Simulation summary

compound, space group, theory, result
ZrZn₂In, "P4/mmm, no. 123", DFT (r2SCAN), average net Bader charge per Zr atom 1.28 e; average net Bader charge per Zn atom -0.44 e; average net Bader charge per In atom -0.41 e
BaSrMnCu₂As₂O₂, "I4mm, no. 107", DFT (r2SCAN), Mn–O nearest-neighbor distance 2.05 Å; Cu–As nearest-neighbor distance 2.44 Å; Sr–O nearest-neighbor distance 2.61 Å; Ba–O nearest-neighbor distance 2.80 Å
Ag₂FeNpO₆, "C2/m, no. 12", r2SCAN+U shifted to the HSE06 gap, long-wavelength limit of the optical refractive index n∞ 2.66; clamped-ion dielectric permittivity ε(∞) 7.06; n(589 nm) 3.15; long-wavelength birefringence 0.051; birefringence Δn at 589 nm 0.204; threshold energy for direct absorption of 1 per micrometer 2.13 eV
TmNiSn, "Pnma, no. 62", DFT (r2SCAN), zz component of the Ni electric-field-gradient tensor in its principal axis system 2.09 ×10²¹ V/m²; nickel electric field gradient (EFG) asymmetry parameter 0.90; magnitude of e²qQ/h at the Ni site 8.19 MHz; maximum nickel nuclear quadrupole resonance (NQR) frequency 4.62 MHz; zz component of the Sn electric-field-gradient tensor in its principal axis system 10.7 ×10²¹ V/m²; tin electric field gradient (EFG) asymmetry parameter 0.08
CdHCl, "P2₁/c, no. 14", DFT (r2SCAN), average net Bader charge per Cd atom 0.67 e; average net Bader charge per H atom -0.01 e; average net Bader charge per Cl atom -0.66 e
NaNb₆O₁₅F, "Amm2, no. 38", DFT (r2SCAN), ρ 4.70 g/cc
tetragonal barium yttrium tantalate, -, DFT (r2SCAN), n-type DOS effective mass 2.3 m_0; electron effective density of states (Nc) at 300 K 8.7e+19 cm⁻³; energy of the next conduction band above the lowest one 0.00 eV; effective hole mass 2.6 m_0; mh* (DOS) 11 m_0; effective DOS Nv (T = 300 K) 9e+20 cm⁻³
CaLaMg₄Pt₂, "Amm2, no. 38", DFT (r2SCAN), R(450 nm) 51 %; R(550 nm) 58 %; R(633 nm) 60 %; R(650 nm) 60 %
Fe₅Al₂Si, "I4/mmm, no. 139", DFT (r2SCAN), net magnetization 0.00 μB per atom
Ba₅P₂O₂, "Ima2, no. 46", r2SCAN+rVV10, C11 64.7 GPa; C12 38.1 GPa; C13 32.0 GPa; C22 65.3 GPa; C23 34.2 GPa; C33 63.5 GPa
C2H6N2O, P212121, DFT (r2SCAN), r2SCAN band gap without spin-orbit coupling 4.98 eV
C₁₁H₆Li₂N₆O, "Ima2, no. 46", r2SCAN+rVV10, average net Bader charge per Li atom 0.91 e; average net Bader charge per C atom 0.66 e; average net Bader charge per O atom -1.27 e; average net Bader charge per N atom -1.38 e; average net Bader charge per H atom 0.07 e
Na₆GaP₃, "P-1, no. 2", hybrid DFT (HSE06), calculated VBM–CBM gap 1.80 eV
Co₃Pt, "I4/mmm, no. 139", DFT (r2SCAN), imaginary dielectric function ε2 (interband only) at 0.5 eV 107; imaginary dielectric function ε2 (interband only) at 0.75 eV 61; imaginary dielectric function ε2 (interband only) at 1 eV 42; imaginary dielectric function ε2 (interband only) at 1.25 eV 30; imaginary dielectric function ε2 (interband only) at 1.5 eV 27; imaginary dielectric function ε2 (interband only) at 2 eV 21
Fr2TeBr4Cl2, I4/mmm, r2SCAN+rVV10, Te–Cl nearest-neighbor distance 2.56 Å; Te–Br nearest-neighbor distance 2.72 Å; Fr–Cl nearest-neighbor distance 3.82 Å
La₂B₃C₂, "Cmmm, no. 65", DFT (r2SCAN), calculated VBM–CBM gap 0.00 eV
Ag₂NiSnF₈, "P2/m, no. 10", r2SCAN+U, modulus of the Ni atomic spin moment with SO coupling 1.71 μ_B
Ag₂Zn₄Al₃, "P3m1, no. 156", DFT (r2SCAN), average net Bader charge per Ag atom -0.38 e; average net Bader charge per Zn atom -0.13 e; average net Bader charge per Al atom 0.43 e
Na2BaCeBr8, P2/m, hybrid DFT (HSE06), calculated Eg (direct) 1.44 eV; calculated Eg (with SOC) 1.27 eV; calculated Eg^dir (with SOC) 1.27 eV
NaFeF3, Pnma, r2SCAN+U shifted to the HSE06 gap, threshold energy for direct absorption of 1 per micrometer 6.18 eV; calculated E_onset − Eg 2.51 eV; threshold energy for direct absorption of 10 per micrometer 6.33 eV; absorption coefficient at 589 nm from direct transitions 0.00 per μm; ideal solar cell efficiency for a 0.5 μm thick absorber with direct absorption only 0.0 %
La6Co2Ir, P-31m, r2SCAN+rVV10, bulk modulus B 23 GPa
PmScS₃, "Pnma, no. 62", DFT (r2SCAN), zz component of the Sc electric-field-gradient tensor in its principal axis system 1.43 ×10²¹ V/m²; scandium electric field gradient (EFG) asymmetry parameter 0.42; magnitude of e²qQ/h at the Sc site 7.59 MHz; maximum scandium nuclear quadrupole resonance (NQR) frequency 1.60 MHz
Cr₂UVO₈, "Cmmm, no. 65", hybrid DFT (HSE06), calculated Eg (direct) 2.11 eV
Lu₂CrH₆, "Fm-3m, no. 225", DFT (r2SCAN), number of electrons in occupied 5d states per Lu atom 2.0; normalized first moment of the occupied Lu 5d projected density of states about the VBM -3.74 eV; number of electrons in occupied 4f states per Lu atom 14; normalized first moment of the occupied Lu 4f projected density of states about the VBM -4.62 eV; number of electrons in occupied 3d states per Cr atom 5.7; normalized first moment of the occupied Cr 3d projected density of states about the VBM -0.93 eV